Crystal  Symmetry  System  Method  Surface energy [J/m2]
wurtsalt ZnZrN2  P3m1, #156  (11-20) facet  DFT (r2SCAN)  1.60
Fe1 Nb2  I4/mmm, #139  (110) facet  DFT-PBEsol  2.46
Ag1 Sb1 Te1  P21/c, #14  (10-2) facet  r2SCAN+rVV10  0.37
TiAu4  I4/m  (121) surface  DFT (r2SCAN)  1.18
Ag1 Fe1  P4/mmm, #123  (101) facet  DFT (r2SCAN)  1.32
Mn1 Ni1 Si2 Ti2  Pmn21, #31  (103) facet  r2SCAN+rVV10  2.52
Rh2As  Fm-3m  (111) surface  DFT (r2SCAN)  1.56
C2 Hf2 N1 Ta1  P63mc, #186  (10-18) facet  DFT (r2SCAN)  2.61